Computed values

Calculations on Cd3In2GaP3Se3 (Cm) with r2SCAN meta-GGA yield a formation energy of -0.55 eV/atom.
Calculations on C15 TiCr₂ with DFT (PBEsol) yield a density of states within about 0.2 eV of the Fermi level of 0.539 states/eV per atom.
Calculations on CuY₃N (Pm3̄m, cubic) with HSE06 hybrid DFT yield a lowest optical phonon at the zone centre (negative if imaginary) of 64.11 cm⁻¹.
Calculations on In4N3As (Pm) (on the lattice of In4N3P) with HSE06 hybrid DFT yield a calculated band gap of 0.00 eV.
With PBEsol+D3(BJ), we obtain for AsTeCl (P6₃mc, hexagonal) an electron effective mass of 0.18 m_e.
With DFT (PBEsol), we obtain for MgZr₂Rh₃ (P4/mmm, tetragonal) (on the lattice of MgTi2Rh3) a resistivity from phonons at 300 K (in the basal plane) of 34.58 μΩ cm, a resistivity from phonons at 300 K (along c) of 33.13 μΩ cm, an electron-phonon coupling constant λ of 0.627 and an electrons' mean free path at 300 K of 4.893 nm.
With HSE06+BSE, we obtain for MgGeO3 (P21/m) a binding energy of the lowest direct exciton of 0.873 eV, an energy of the lowest bright exciton of 4.544 eV and a refractive index at 589 nm with excitons of 1.746. Experiment gives MgGeO3 (phase not stated) a refractive index of 1.759 (at 589 nm, greatest principal value).
Calculations on Mn₃FeNi₂ (P4/mmm, tetragonal) (+1.5% biaxial strain in the (110) plane) with MEAM (force field) yield a lowest optical phonon at the zone centre (negative if imaginary) of 124.1 cm⁻¹.
Calculations on SrCO3 (R3m) with BEEF-vdW yield an electron effective mass of 0.88 m_e.
With r2SCAN+D3(BJ)+SOC, we obtain for Sn3Se4Te2 (P-3m1) (+0.8% uniaxial strain along [11-20]) a density of states within about 0.2 eV of the Fermi level of 0.148 states/eV per atom.
Calculations on ordered NbNiGe₀.₅Si₀.₅ (P4mm, tetragonal) with DFT (PBEsol) yield a resistivity at 300 K of 27.7 μΩ cm.
With PET-MAD-S 1.6 (machine-learned potential), we obtain for CsBrCl (C2/m, monoclinic) a volume of 41.7 Å³/atom.